We ran MACE-MPA-0 (machine-learned potential) on BaBi2Al2O7 in R32 and found that its heat of formation is -2.38 eV atom⁻¹.
When Zr₃Pt₂Si₄ (zirconium platinum silicide) in C2/m (+1.5% biaxial strain in the (010) plane) is calculated with DFT-r2SCAN, the distance from Pt to its farthest first-shell neighbor is 2.619 Å and the perpendicular strain ε_⊥ along the (010) normal is -1.517 %.